DFT results

Task: estimate the r2SCAN+rVV10 result for the reaction NH2* + H* → NH3(g) (recombinative desorption) at two neighbouring top atoms (B-NH2 and Ga-H) on H-passivated GaN(0001), except at the reaction site (H on three top atoms in four, 1.05 nm² cell) (remark: the reference surface relaxed to a lower form).
Answer: q_Bader of the reacting Ga atom at the TS 0.96 e, q_Bader of the reacting B atom at the TS 2.24 e, q_Bader of the reacting H atom at the TS 0.09 e and q_Bader of the reacting N atom at the TS -1.35 e

Task: estimate the optB88-vdW//rev-vdW-DF2 result for the surface reaction CH₃C(CH₂)NH₂_ads → CH₃C(CH)NH₂_ads + H_ads on single-crystal Co(0001) (remark: not checked against measurements).
Answer: energy change of the surface reaction, each species adsorbed on its own -0.14 eV

Q: What does r2SCAN+rVV10 give for the reaction O-H* + Hf(OtBu)4 → O-Hf(OtBu)3* + tBuOH (Hf(OtBu)4 = tetrakis(tert-butoxo)hafnium) at a full inhibitor layer of trimethoxy(propyl)silane (bound by Si(nPr)(OMe)3 + H* → SiC5H13O2* + CH4O; 2.8 per nm²) on amorphous SiO2 with 4.1 OH per nm² (1.45 nm² cell) (remark: not checked against measurements; from a constrained structure, not a true saddle; one patch of a glass that a learned potential made; the slab has a lower form)?
A: The transition-state energy referenced to the reactants at infinite separation is 3.68 eV and the barrier height measured from the adsorbed state is 4.57 eV.

Q: What does LAK + Boltzmann transport with a constant mean free path give for inverse perovskite Ti₃InC (r2SCAN structure) (remark: the same calculation in r2SCAN missed its lab check)?
A: The weak-field ordinary Hall coefficient at 295 K is 2.29 ×10⁻¹⁰ m³/C.

Task: estimate the harmonic transition-state theory on optB88-vdW//rev-vdW-DF2 result for CH₂C(C)C(C)CHCHC* dissociation into CH₂C(C)CCHCHC* and C* on Ru(0001) (remark: the same calculation in rev-vdW-DF2 missed its lab check on barriers).
Answer: log10 k_fwd (s⁻¹) at 200 °C -0.9, log10 k_fwd (s⁻¹) at 300 °C 1.6, log10 k_fwd (s⁻¹) at 400 °C 3.3 and log10 of the reverse rate constant in s⁻¹ at 300 °C, per site at unit coverages 4.2

Q: What does r²SCAN give for oxygen-vacancy–hydrogen complex near the amorphous SiO₂/amorphous InGaZnO₄ interface (model no. 2) (0.5 Å into the amorphous SiO2 from interface 2) (remark: one site in one model; not checked against measurements)?
A: The binding energy of H relative to a free H atom (positive if bound), charge state +1 before and after binding is 4.04 eV.

Q: What does B2GP-PLYP-D3(BJ)//ωB97X-D3(BJ) give for the gas-phase dissociation TMDSO → CH3SiH(O)CH3 + SiHMe2 (parent molecule: 1,1,3,3-tetramethyldisiloxane) (remark: not checked against measurements)?
A: The energy required to break the bond at T = 0 K is 5.79 eV.

Q: What does rev-vdW-DF2 give for the reaction NH3* → NH2* + H* on Al-terminated θ-CuAl2(001) (remark: this method missed its lab check)?
A: The intrinsic activation energy of the surface step, from the adsorbed reactant is 0.89 eV and the Ea,app (from the gas-phase reactant) is -0.03 eV.

Task: estimate the LC-ωPBE + transition-state theory with a kT/h prefactor result for a Ga dangling bond back-bonded to three N atoms near the interface of SiO₂ on the polar faces of GaN (0.7 Å into the GaN from interface 1, the Ga face, (0001), of GaN against SiO2, total charge 0, reaction: among the atoms of Ga• + HF, a step that breaks N-Ga, Ga-F and O-H and forms Ga-H, Ga-F and Ga-O) (remark: one path at one site in one model; a more direct path may be much lower; more than one step, with one saddle converged; not checked against measurements).
Answer: order of magnitude, log10(k/s⁻¹), of the forward rate with zero-point vibrational energy correction at 125 °C -9.3, order of magnitude, log10(k/s⁻¹), of the forward rate with zero-point vibrational energy correction at 400 °C 0.0, log10 of the reverse-reaction rate per second with zero-point vibrational energy correction, 125 °C 5.7 and log10 of the reverse-reaction rate per second with zero-point vibrational energy correction, 400 °C 8.9

Q: What does HSE06 on r2SCAN+rVV10 geometries give for a substrate-free ZrO₂ film with a thickness of 6 cation layers, cut parallel to the (001) plane of the polar Pca21 crystal (polar axis c, at +1.5% biaxial strain, with 1 × (OH⁻ added on the positive face and H⁺ added on the negative face) per 27 Å² cell) (remark: not checked against measurements)?
A: The γ_surf (mean of both faces, relative to the equally strained crystal and free H2O at 0 K) is 1.16 J m⁻², the energy relative to the bulk monoclinic (P21/c) phase without strain and free H2O at 0 K is 419.0 meV per cation and the energy of the equally strained parent crystal relative to the unstrained bulk monoclinic (P21/c) phase is 86.6 meV per cation.

Q: What does r²SCAN give for a V_O defect in the vicinity of the interface between a-Al₂O₃ and the (112̄0) surface of ZnO (0.5 Å into the amorphous Al2O3 from interface 1, total charge +2, reaction: H in the O vacancy + H on a nearby anion → the vacancy + H2) (remark: one path at one site in one model; the products have a lower arrangement; not checked against measurements)?
A: The activation energy for the reverse reaction, Ea,r is 0.29 eV and the energy of reaction (final minus initial state) is 0.45 eV.

Task: estimate the PBE0-D3(BJ) result for the gas-phase reaction GeEt2 → GeHEt + C2H4.
Answer: imaginary frequency of the transition state (absolute value) 634 cm^-1, TS C-H bond distance (cleaving bond) 1.789 Å, TS Ge-C bond distance (cleaving bond) 2.127 Å and Ge-H distance of the forming bond at the TS 1.627 Å

Q: What does r2SCAN with a full core hole give for an O atom (neighbours Ga at 1.84 Å (which has 4 O), Zn at 1.99 Å (4 O), Zn at 2.02 Å (4 O)) in amorphous multicomponent oxide with In, Ga and Zn cations in a mole ratio of 1:1:4 (defect-free, quenched sample 1, 1 eV broadening, energy scale calibrated to ZnO's measured peak) (remark: such values missed their lab check; a learned potential made the glass)?
A: The O K-edge onset energy (σ = 0.25 Mb) is 531.85 eV, the O K-edge absorption centroid position in the 528–548 eV window is 538.75 eV, the energy of the 1st of 4 peaks in the oxygen K-edge X-ray absorption spectrum is 534.0 eV, the E_peak (O K-edge XAS, 2nd of 4 peaks) is 537.0 eV, the photon energy at the 3rd of 4 O K-edge absorption maxima is 539.1 eV and the oxygen K-edge absorption peak energy (4th of 4 peaks) is 542.4 eV.

Q: What does PBEsol at r2SCAN's lattice give for a pair made of Sr substituting for Hf and a H interstitial in HfZrO₄ (hafnium zirconate) (Pc, monoclinic) (polar orthorhombic phase, Hf and Zr in alternate (001) planes, charge -1, C1 symmetry, local vibrational mode: the highest of 2, mainly a stretch of O-H)?
A: The harmonic vibrational frequency is 3399 cm^-1.

Task: estimate the r²SCAN result for a freestanding 0.77-nm-thick (100)-oriented thin film of Ir (iridium) (Fm3̄m, cubic) (4 atomic layers, with 6.7 F atoms/nm² adsorbed in an ordered layer on the top face, 300 K, current along [011], by projection on atomic spheres).
Answer: relative contribution of adsorbed fluorine to the ballistic conductance 1.2 %, relative contribution of atomic layer 1 from the top to the ballistic conductance 26.9 %, relative contribution of atomic layer 2 from the top to the ballistic conductance 19.8 %, relative contribution of atomic layer 3 from the top to the ballistic conductance 21.2 % and relative contribution of atomic layer 4 from the top to the ballistic conductance 30.9 %

Q: What does r2SCAN-D4/SMD//B3LYP-D4 with no outer waters give for [Fe(C₃H₄N₂)(H₂O)₅]³⁺(aq) + C₃H₄N₂(aq) ⇌ [Fe(C₃H₄N₂)₂(H₂O)₄]³⁺(aq) + H₂O (ligand, in any protonation state: pyrazole) (remark: the same calculation in ωB97M-V/SMD missed its lab check; the method's mean absolute error on like measurements is 8.8 log units)?
A: The log10 of the complex formation constant at 25 °C is 3.5.

Q: What does r2SCAN+rVV10//PBE0-D3(BJ) give for the gas-phase reaction Al(N(CH3)2)2Cp → AlH(N(CH3)2)Cp + CH3NCH2 (remark: the same calculation in ωB97M-V missed its lab check on main-group barriers)?
A: The activation enthalpy ΔH‡ at 298 K, one step is 160.9 kJ mol⁻¹.

Task: estimate the r2SCAN+rVV10 result for InMe3 adsorbed on bare α-MoO3(010) (coverage 0.77 per nm², intact) (remark: the gap nearly closes, so it's sensitive to the cell and method; at best metastable, as a reacted form is lower in r2SCAN+rVV10).
Answer: distortion energy of the surface on adsorption 0.05 eV, molecular deformation energy on adsorption 0.06 eV, interaction energy between the deformed adsorbate and the deformed surface -0.75 eV and nonlocal dispersion component of E_ads -0.33 eV

Q: What does PBE0-D3(BJ) give for the gas-phase reaction CH3NHCH2CH2N(CH3)CH3 → CH3NHCHCH2 + HN(CH3)2?
A: The imaginary frequency of the transition state (magnitude) is 1005 cm^-1, the stretched C-H bond length in the TS geometry (bond breaking) is 1.724 Å, the stretched C-N bond length in the TS geometry (bond breaking) is 1.536 Å and the length of the forming N-H bond in the transition state is 1.148 Å.

Task: estimate the HSE06 on r2SCAN geometries result for an O atom (bonded to 3 Ga; 3.69 Å from the defect) at interstitial H (charge -1; as H on metal; nearest metals Ga at 1.5 Å, Ga at 2.8 Å, Ga at 3.1 Å, Ga at 3.3 Å and In at 3.4 Å) in In-Ga-O in the amorphous phase (In:Ga at. ratio 1:5) (remark: such values missed their lab check; a learned potential made the glass; usually not the lowest form at this charge).
Answer: ¹⁷O NMR quadrupolar coupling parameter C_Q 5.81 MHz

Q: What does r2SCAN+rVV10 give for wurtzite AlN co-doped with Zn (8.33% of cation sites) and Ti (8.33% of cation sites) ((0001) film at 0% biaxial strain, one quasi-random Al40Zn4Ti4N48 cell) (remark: not checked against measurements)?
A: The a-axis lattice constant is 3.137 Å and the unit-cell parameter c is 4.988 Å.

Q: What does HSE06 ΔSCF on r2SCAN+rVV10 geometries give for an F atom (bonded to B, and to Hf of the surface) of intact adsorbed BF3 on non-crystalline HfO₂ carrying 6.7 OH per nm² of surface (coverage 0.84 per nm²) (remark: its lab check passed, but had no case like this; one small patch, and a learned potential made the glass; a bond of the surface opens)?
A: The F 1s XPS peak position on a binding-energy scale zeroed at the adsorbate-free surface's vacuum level and calibrated with one measured line is 690.68 eV.

Task: estimate the LAK on r2SCAN geometries result for an O atom (bonded to 2 In, 1 Ga and 1 Zn; 3.78 Å from the defect) at an O vacancy holding two H (charge +2; as one H on metal and a hydroxyl; the missing O was bonded to 1 In, 1 Ga and 2 Zn; nearest metals Zn at 1.8 Å, Zn at 2.0 Å, Ga at 2.2 Å, In at 2.9 Å and Zn at 3.3 Å) in amorphous multicomponent oxide with In, Ga and Zn cations in a mole ratio of 2:1:2 (remark: such values missed their lab check; a learned potential made the glass; the sign means little, as η is near 1).
Answer: ¹⁷O NMR quadrupolar coupling parameter C_Q -3.02 MHz

Task: estimate the ωB97M-V with measured sublimation enthalpies and rev-vdW-DF2's formation energy of the solid result for the reaction Ti(N(CH3)2)3Cp(g) + 2 Al(CH3)2Cl(g) + 15/2 H2(g) → TiAl(s) + Al(CH3)Cl2(g) + 3 HCN(g) + 11 CH4(g) (remark: this method missed its lab check).
Answer: ΔHr at 298 K -3.44 eV